{"formula": "Cl⁻ coordination to aqueous [MoCl5(H2O)] forming [MoCl6]⁻ with loss of H2O", "xc": "r2SCAN-D4/SMD//B3LYP-D4 with no outer waters", "remark": "the same calculation in ωB97M-V/SMD missed its lab check; the method's mean absolute error on like measurements is 8.8 log units", "lg K for complex formation at 25 °C": 11.6}
{"formula": "AlEt3 adsorbed on Si0.5Ge0.5(100)-(2×1), with one H on each dimer atom", "case": "intact molecule, surface coverage 0.82 nm^-2", "xc": "HSE06-D3//r2SCAN+rVV10", "remark": "not checked against measurements; one random arrangement of the alloy; counts from the monomer, though the vapour can be largely dimers; at best metastable, as a reacted form is lower in r2SCAN+rVV10", "adsorption energy, defined as E(adsorbate/surface) − E(surface) − E(free adsorbate) [eV]": -0.89}
{"formula": "InGaZnO4 (amorphous)", "case": "O atom (bonded to 1 Ga and 2 Zn; 3.00 Å from the defect) at interstitial H (charge -1; as H on metal; nearest metals Ga at 1.6 Å, Zn at 2.0 Å, Ga at 2.8 Å, In at 3.0 Å and Ga at 3.3 Å)", "xc": "DFT-r2SCAN", "remark": "such values missed their lab check; a learned potential made the glass; usually not the lowest form at this charge; includes a lasting rearrangement of the glass", "¹⁷O quadrupolar coupling constant C_Q [MHz]": 4.51, "ηQ": 0.16}
{"formula": "BaCd11", "sg": "I4_1/amd, No. 141", "case": "r2SCAN-relaxed structure", "xc": "LAK + Boltzmann transport with a constant mean free path", "remark": "not checked against measurements", "transverse ordinary magnetoresistance Δρ/ρ0 (three-axis mean, B × mean free path = 100 T·nm) [%]": 4.2, "transverse ordinary magnetoresistance Δρ/ρ0 (three-axis mean, B × mean free path = 1000 T·nm) [%]": 71, "longitudinal orbital magnetoresistance Δρ/ρ at Bℓ = 100 T nm, averaged over three axes [%]": 2.2, "longitudinal orbital magnetoresistance Δρ/ρ at Bℓ = 1000 T nm, averaged over three axes [%]": 24}
{"formula": "H-terminated Si(111) (one H per surface Si atom)", "case": "etch step (*Si)GeHCl2 + HCl(g) → *SiH + GeHCl3(g) (HCl breaking the last Ge-Si back bond), lateral cell size: 1.15 nm²", "xc": "transition-state theory on HSE06-D3(BJ)//r2SCAN+rVV10 with a ωB97M-V cluster correction", "remark": "r2SCAN+rVV10 missed its lab check on barriers", "log10 of the forward rate per vacant site (s⁻¹) from the gas at a reactant partial pressure of 1 Torr and 25 °C": -30.8, "log10 of the forward rate per vacant site (s⁻¹) from the gas at a reactant partial pressure of 1 Torr and 250 °C": -16.5, "log10 of the forward rate per vacant site (s⁻¹) from the gas at a reactant partial pressure of 1 Torr and 600 °C": -8.7, "log10 k (k in s⁻¹, reaction from the adsorbed state, 25 °C)": -25.3, "log10 k (k in s⁻¹, reaction from the adsorbed state, 250 °C)": -9.5}
{"formula": "surface dissociation step SiC(ad) → C(ad) + Si(ad) on IrAl(110), Al/Ir termination", "xc": "RPBE//rev-vdW-DF2", "activation energy from the adsorbed reactant [eV]": 0.62}
{"formula": "the gas-phase reaction PH2(SH) → PH + H2S", "xc": "ωB97M(2)//PBE0-D3(BJ)", "remark": "not checked against measurements; the products need a change of spin", "ΔH‡_298K for a single step [kJ/mol]": 246.3}
{"formula": "CH3I(ads) → CH3(ads) + I(ads) on Si-terminated TaSi2(10-12)", "xc": "optB88-vdW//rev-vdW-DF2", "remark": "the same calculation in rev-vdW-DF2 missed its lab check", "activation energy from the adsorbed reactant [eV]": 0.59, "saddle-point energy with respect to the gaseous reactant [eV]": -0.01}